Simulation summary

Calculations on PbSi2Ge3 [Cm] with PET-OMat-S (machine-learned potential) yield a formation energy per atom of 0.19 eV atom⁻¹.
Calculations on Cd3In2GeO8 [Cm] with GGA-PBE (remark: doubtful: it includes the strain energy of another functional's geometry) yield a formation energy per atom of -1.28 eV atom⁻¹.